Calculated properties

r2SCAN+rVV10//rev-vdW-DF2 predicts that (CH₃)₂NNH₂(a) → CH₃N(CH₂)NH₂(a) + H(a) on the Mo(110) surface with a preadsorbed bromine density of 5.3 atoms/nm² (A = 1.12 nm²) (remark: the same calculation in rev-vdW-DF2 missed its lab check on clean surfaces' barriers) has an activation barrier from the adsorbed reactant of 0.52 eV and an energy of the transition state less that on the clean surface, both relative to the gas of 0.74 eV.

RPBE//rev-vdW-DF2 predicts that HCHO(a) → HCO(a) + H(a) on the Ru(0001) surface with a preadsorbed fluorine density of 11.8 atoms/nm² (A = 1.02 nm²) (remark: the barrier may be far too high, as the path may not begin at the reactant's lowest pose; the top lies below the separated reactants or products) has an activation barrier from the adsorbed reactant of 1.11 eV, a reverse activation barrier from the separately adsorbed products of -0.04 eV and an energy of the transition state less that on the clean surface, both relative to the gas of 1.13 eV.

rev-vdW-DF2 gives the reaction HfH(cyclo[CCHCHCHCH])CpCl* → Hf(cyclo[CCHCHCHCH])CpCl* + H* on Hf/N-terminated HfN(100) (remark: this method missed its lab check) an activation barrier from the adsorbed reactant of 0.78 eV.

optB88-vdW//rev-vdW-DF2 gives the reaction Ru(dmbd)(CO)3* → Ru(dmbd)(CO)2* + CO* on Al-terminated RuAl(100) precovered with 6.2 CH3 per nm² (1.61 nm² cell, dmbd: 2,3-dimethylbutadiene) (remark: the same calculation in rev-vdW-DF2 missed its lab check on clean surfaces' barriers; the barrier may be too high, as the path starts above the reactants' lowest state; a lower path may have been missed; DFT didn't follow the whole path) an activation barrier from the adsorbed reactant of 1.34 eV and an energy of the transition state relative to the gas-phase reactant of 0.47 eV.